First-principles data

| Compound | Space group | Theory | Theoretical band gap E_g [eV] |
|---|---|---|---|
| Ta7NbMo4 | I4/mmm | BEEF-vdW | 0.00 |